Computed values

Crystal & Symmetry & Case & Method & Remark & Result \\
\hline
NaCl-type InAs & - & uniaxial strain ∥ [110]: -4.5% & OFR2 & doubtful & ΔE vs. the undeformed cell 12.52 meV per atom \\
HfAuGa & F-43m & +1% (001) biaxial strain & TM & - & ΔE vs. the undeformed cell 1.670 meV per atom; average in-plane normal stress (+ tensile, − compressive) 1.584 GPa \\
RbYS$_{2}$ & P6$_{3}$/mmc & +1.5% (10-10) biaxial strain & r2SCAN-L & - & ΔE vs. the undeformed cell 3.142 meV per atom; average in-plane normal stress (+ tensile, − compressive) 1.362 GPa \\
Mg2Pb2SnS5 & R3m & +2.4% uniaxial strain along [0001] & vdW-DF-C09 & - & ΔE vs. the undeformed cell 2.924 meV per atom; uniaxial stress (tension positive) 1.767 GPa \\
Ti2Pt2NiCuAl2 & P-4m2 & -3% uniaxial strain along [001], other dimensions held & MACE-MPA-0 (machine-learned potential) & - & ΔE vs. the undeformed cell 8.085 meV per atom; uniaxial stress (tension positive) -6.351 GPa \\
Ga$_{2}$AsSb & P3m1 & uniaxial strain ∥ [11-20]: +2.4%, transverse dimensions constant & hybrid DFT (HSE06) & - & ΔE vs. the undeformed cell 5.452 meV per atom; uniaxial stress (tension positive) 2.705 GPa \\
Al$_{2}$GaB$_{2}$P$_{5}$ & Cm & uniaxial strain ∥ [010]: +1.5% & DFT (r2SCAN) & - & ΔE vs. the undeformed cell 2.106 meV per atom; uniaxial stress (tension positive) 2.655 GPa \\
SrCaHf$_{2}$N$_{4}$ & P4mm & +0.8% (001) biaxial strain & PET-OMAD-S (machine-learned potential) & - & ΔE vs. the undeformed cell 1.247 meV per atom; average in-plane normal stress (+ tensile, − compressive) 1.578 GPa \\
Ruddlesden-Popper Sr$_{2}$MnO$_{4}$ & - & -1.2% (100) biaxial strain & SevenNet-l3i5 (machine-learned potential) & not the ground state & ΔE vs. the undeformed cell 2.441 meV per atom; average in-plane normal stress (+ tensile, − compressive) -2.493 GPa \\
LiIBr₂ & P6₃/mmc, no. 194 & -1% [11̄00] uniaxial strain & MACE-MPA-0 (machine-learned potential) & - & ΔE vs. the undeformed cell 0.180 meV per atom; uniaxial stress (tension positive) -0.186 GPa \\
BaB$_{2}$HfO$_{6}$ & R-3 & uniaxial strain ∥ [11-20]: -1% & MACE-MPA-0+D3(BJ) (machine-learned potential) & - & ΔE vs. the undeformed cell 0.691 meV per atom; uniaxial stress (tension positive) -1.677 GPa \\
In4N3As & P3m1 & -1.2% uniaxial strain along [0001] & HISS & - & ΔE vs. the undeformed cell 1.526 meV per atom; uniaxial stress (tension positive) -2.264 GPa \\
AlSiCN & P3m1 & (11-20) biaxial strain, ε$_{∥}$ = +3%, ε$_{⊥}$ = 0 & DFT-PBEsol & - & ΔE vs. the undeformed cell 28.59 meV per atom; average in-plane normal stress (+ tensile, − compressive) 13.95 GPa \\
GaAlS2Se & Cm & +2.4% uniaxial strain along [010], other dimensions held & DFT (r2SCAN) & - & ΔE vs. the undeformed cell 4.146 meV per atom; uniaxial stress (tension positive) 2.446 GPa \\
CdZn$_{4}$Se$_{4}$Te & R3m & -0.8% (11-20) biaxial strain & SOGGA & - & ΔE vs. the undeformed cell 1.087 meV per atom; average in-plane normal stress (+ tensile, − compressive) -0.815 GPa \\
Zn$_{2}$CdHgS$_{3}$Se & Pm & (001) biaxial strain, ε$_{∥}$ = +2.4%, ε$_{⊥}$ = 0 & Stillinger-Weber (force field) & - & ΔE vs. the undeformed cell 13.40 meV per atom; average in-plane normal stress (+ tensile, − compressive) 3.734 GPa \\
Cu$_{2}$GeS$_{3}$ & Imm2 & uniaxial strain ∥ [010]: -0.75% & hybrid DFT (HSE06) & - & ΔE vs. the undeformed cell 0.328 meV per atom; uniaxial stress (tension positive) -0.764 GPa \\
AlNbO4 & I41md & +0.75% shear strain between [001] and [100] & DFT-PBEsol & - & ΔE vs. the undeformed cell 0.198 meV per atom; shear stress 0.822 GPa \\
Mg2BeS3 & Cc & +3% shear strain between [010] and [001] & DFT (r2SCAN) & - & ΔE vs. the undeformed cell 2.035 meV per atom; shear stress 1.109 GPa \\
gamma-TaNO & - & -2.4% (100) biaxial strain & DFT (r2SCAN) & - & ΔE vs. the undeformed cell 17.88 meV per atom; average in-plane normal stress (+ tensile, − compressive) -8.814 GPa \\
Cs$_{2}$SnCl$_{2}$I$_{2}$ & I4/mmm & (100) biaxial strain, ε$_{∥}$ = +1.6%, ε$_{⊥}$ = 0 & DFT (LDA) & - & ΔE vs. the undeformed cell 2.813 meV per atom; average in-plane normal stress (+ tensile, − compressive) 0.694 GPa \\
Ga$_{3}$TeSe$_{2}$ & Cm & (001) biaxial strain, ε$_{∥}$ = +1%, ε$_{⊥}$ = 0 & PET-OMAD-S+D3(BJ) (machine-learned potential) & - & ΔE vs. the undeformed cell 1.285 meV per atom; average in-plane normal stress (+ tensile, − compressive) 0.801 GPa \\
CdHg$_{4}$SeTe$_{4}$ & R3m & (11-20) biaxial strain, ε$_{∥}$ = +4.5%, ε$_{⊥}$ = 0 & hybrid DFT (HSE06) & - & ΔE vs. the undeformed cell 36.30 meV per atom; average in-plane normal stress (+ tensile, − compressive) 3.164 GPa \\
zinc-blende InP & F-43m & -0.75% biaxial strain in the (110) plane & Vashishta (force field) & - & ΔE vs. the undeformed cell 1.094 meV per atom; average in-plane normal stress (+ tensile, − compressive) -0.929 GPa \\
hexagonal CdS & - & uniaxial strain ∥ [1-100]: -0.75% & Stillinger-Weber (force field) & - & ΔE vs. the undeformed cell 0.463 meV per atom; uniaxial stress (tension positive) -0.822 GPa \\
Sr$_{6}$AsN & C2/m & uniaxial strain ∥ [100]: -1% & CHGNet 0.3.0 (machine-learned potential) & - & ΔE vs. the undeformed cell 0.207 meV per atom; uniaxial stress (tension positive) -0.160 GPa \\
RbF$_{2}$ & I4/mmm & uniaxial strain ∥ [100]: +3% & SevenNet-l3i5 (machine-learned potential) & - & ΔE vs. the undeformed cell 1.771 meV per atom; uniaxial stress (tension positive) 0.954 GPa \\
InAl$_{2}$P$_{2}$As & I-4m2 & -4.5% (110) biaxial strain & WC & - & ΔE vs. the undeformed cell 34.27 meV per atom; average in-plane normal stress (+ tensile, − compressive) -5.548 GPa \\
BaLaS2F & P4/nmm & +1% biaxial strain in the (100) plane, other dimensions held & PET-OMat-S (machine-learned potential) & - & ΔE vs. the undeformed cell 1.894 meV per atom; average in-plane normal stress (+ tensile, − compressive) 1.121 GPa \\
4H-ZnS & - & sheared by +4.5% between the [1-100] and [11-20] axes & vdW-DF3-opt1 & - & ΔE vs. the undeformed cell 4.042 meV per atom; shear stress 1.474 GPa \\
Cd$_{2}$HgS$_{2}$Te & Imm2 & +3% (010) biaxial strain & PET-OMat-S (machine-learned potential) & - & ΔE vs. the undeformed cell 12.30 meV per atom; average in-plane normal stress (+ tensile, − compressive) 2.207 GPa \\
MgHgO$_{2}$ & R-3m & uniaxial strain ∥ [1-100]: +2%, transverse dimensions constant & MACE-MPA-0 (machine-learned potential) & - & ΔE vs. the undeformed cell 2.199 meV per atom; uniaxial stress (tension positive) 2.506 GPa \\